compound  system  functional  remark  transition level above valence band of amorphous In3GaZn2O8 (+4/+3) [eV]  transition level above valence band of amorphous In3GaZn2O8 (+3/+2) [eV]
substitutional N on an O site near the amorphous HfO2/amorphous In3GaZn2O8 interface  in the amorphous In3GaZn2O8, 2.6 Å away from interface 1  DFT-HSE06  one site in one model; a metastable level; the glass itself may hold the carrier; includes a wider rearrangement of the stack; its depth differs with its charge; this method missed its lab check  2.08  2.20